MACE-MPA-0 (machine-learned potential) gives CaNb2O6Sr (space group No. 225) a lowest optical-branch frequency at the BZ center (negative for an imaginary mode) of -180.4 cm-1.
rVV10 predicts that TaTe4Zr (space group No. 10) has a formation energy of -0.5 eV per atom.
DFT-LDA predicts that Cd3PbSe2Te2 (space group No. 6) (remark: doubtful) has a hole effective mass (harmonic mean over directions) of 1.257 m_e.
PBE+D4 gives zinc-blende gallium antimonide a V/N of 29 A^3/atom.